crystal & symmetry & method & density of states within about 0.4 eV of the Fermi level [states/eV per atom] \\
\hline
Cr$_{17}$SiAl$_9$ & No. 107 & GAM & 0.821 \\